First-principles data

Within DFT-LDA, a substitutional Fe impurity at the Sb site (next to 3 Se and 3 Te) in Sb2Se2Te (#160) (sublattice concentration 1/14) (remark: doubtful: the moment doesn't fit the electron count, so bands are partly filled on this k-mesh) is found to have a total magnetic moment per cell of 4.866 μB and a highest spin magnetic moment among all atomic sites of 3.271 μB.

A neutral B vacancy defect (site 3 of 3) in congolite (iron chlorine boracite) (simulation box of 48 atoms) was studied in PBEsol+SOC, where its total magnetic moment per cell equals 26.98 μB, its highest spin magnetic moment among all atomic sites equals 3.822 μB and its largest magnitude of the atomic orbital moment μ_L equals 0.137 μB.

Within GGA-PBEsol, a neutral Ba vacancy in BaSrSi (F-43m) (24-atom cell) (remark: doubtful: the moment doesn't fit the electron count, so bands are partly filled on this k-mesh) is found to have a total magnetic moment per cell of 0.638 μB and a highest spin magnetic moment among all atomic sites of 0.060 μB.

Within MGGAC, a neutral O vacancy defect in α-uranium oxytetrafluoride (simulation box of 36 atoms) is found to have a total magnetic moment per cell of 2 μB and a highest spin magnetic moment among all atomic sites of 1.048 μB.

A neutral In-on-Se antisite (site 5 of 6) in In5Ga3Te2Se6 (P3m1) (48-atom cell) was studied in r2SCAN+D3(BJ)-ATM (remark: doubtful: the moment doesn't fit the electron count, so bands are partly filled on this k-mesh), where its total magnetic moment per cell equals 0.763 μB and its highest spin magnetic moment among all atomic sites equals 0.094 μB.

Cl substituting for O (next to 2 Si) in V2Si2O7 (Fd-3m) (1 in 28) was studied in r2SCAN+D3(BJ)-ATM, where its total magnetic moment per cell equals 17 μB and its highest spin magnetic moment among all atomic sites equals 1.825 μB.

A substitutional Te impurity at the Cl site (6-fold site) in Cl5Cs2In (#123) (sublattice concentration 1/20) was studied in PBEsol+D3(BJ), where its total magnetic moment per cell equals 1 μB and its highest spin magnetic moment among all atomic sites equals 0.743 μB.

Within r2SCAN+rVV10, Sn substituting for In (site 1 of 2) in In2Al4P5As (P3m1) (12.5% Sn) (remark: doubtful: the moment doesn't fit the electron count, so bands are partly filled on this k-mesh) is found to have a total magnetic moment per cell of 0.556 μB and a highest spin magnetic moment among all atomic sites of 0.074 μB.

A substitutional Pd impurity at the Ni site in nickel orthosilicate (#227) (sublattice concentration 1/8) was studied in GAM (remark: doubtful), where its total magnetic moment per cell equals 12 μB.

A substitutional O impurity at the F site in Cs4F3H (#221) (sublattice concentration 1/12) was studied in GGA-PBEsol (remark: doubtful: the moment doesn't fit the electron count, so bands are partly filled on this k-mesh), where its total magnetic moment per cell equals 0.563 μB and its highest spin magnetic moment among all atomic sites equals 0.527 μB.

Co substituting for Ta in Ta2VO6 (P42/mnm) (1 in 8) was studied in r2SCAN-L (remark: not the ground state), where its total magnetic moment per cell equals 12 μB and its highest spin magnetic moment among all atomic sites equals 2.608 μB.

Neutral antisite In on the P sublattice (site 1 of 4) in ordered In0.25Al0.75P (#160) (simulation box of 32 atoms) was studied in r²SCAN (remark: doubtful), where its total magnetic moment per cell equals 0.222 μB and its highest spin magnetic moment among all atomic sites equals 0.026 μB.

Within mBEEF, a neutral As vacancy defect (site 2 of 6) in Al3As6GaIn2 (#156) (simulation box of 36 atoms) (remark: doubtful) is found to have a total magnetic moment per cell of 0.333 μB and a highest spin magnetic moment among all atomic sites of 0.040 μB.

Within r²SCAN, a substitutional F impurity at the O site (next to 2 Fe and 2 Ti) in iron dititanate (#2) (sublattice concentration 1/20) is found to have a total magnetic moment per cell of 1 μB and a highest spin magnetic moment among all atomic sites of 3.578 μB.

Within optB88-vdW, Ag substituting for Cd in CdSnGe2O7 (Imma) (1 in 4) is found to have a total magnetic moment per cell of 1 μB and a highest spin magnetic moment among all atomic sites of 0.394 μB.

A substitutional H impurity at the O site (next to 2 Mo and 2 Ni) in Mo3Ni2O8 (#186) (sublattice concentration 1/16) was studied in GGA-PBEsol (remark: doubtful: the moment doesn't fit the electron count, so bands are partly filled on this k-mesh), where its total magnetic moment per cell equals 4.384 μB and its highest spin magnetic moment among all atomic sites equals 1.458 μB.

A substitutional C impurity at the N site (site 1 of 4) in GeN2OSi (#7) (sublattice concentration 1/16) was studied in r2SCAN+D3(BJ)-ATM, where its total magnetic moment per cell equals 1 μB and its highest spin magnetic moment among all atomic sites equals 0.487 μB.

Within r2SCAN+rVV10, a substitutional Nb impurity at the Si site in β-silicon nitride (dopant: Nb, 16.7%) (remark: doubtful) is found to have a total magnetic moment per cell of 0.250 μB.

Within GGA-PBEsol, neutral antisite Hf on the Fe sublattice (14-fold site) in Fe4Hf3Ta (#123) (simulation box of 32 atoms) (remark: doubtful) is found to have a total magnetic moment per cell of 2.063 μB.

Neutral H in an interstitial position in ordered MoVSe3.5Te0.5 (#8) (simulation box of 24 atoms) was studied in HSE, where its total magnetic moment per cell equals 3 μB and its highest spin magnetic moment among all atomic sites equals 1.288 μB.

A substitutional Ga impurity at the Cd site in CdCl5Cs3 (#140) (sublattice concentration 1/4) was studied in r²SCAN, where its total magnetic moment per cell equals 1 μB and its highest spin magnetic moment among all atomic sites equals 0.330 μB.

Within GGA-PBEsol, a substitutional Re impurity at the Sn site in rocksalt tin selenide (#225) (sublattice concentration 1/16) (remark: doubtful: the moment doesn't fit the electron count, so bands are partly filled on this k-mesh) is found to have a total magnetic moment per cell of 1.445 μB and a highest spin magnetic moment among all atomic sites of 0.955 μB.

A neutral Br vacancy defect in BrCl2Rb (#194) (simulation box of 32 atoms) was studied in BEEF-vdW, where its total magnetic moment per cell equals 0.966 μB and its highest spin magnetic moment among all atomic sites equals 0.198 μB.

Within r²SCAN, a substitutional O impurity at the F site in F6Fr2NaTl (#225) (dopant: O, 4.17%) is found to have a total magnetic moment per cell of 1 μB and a highest spin magnetic moment among all atomic sites of 0.912 μB.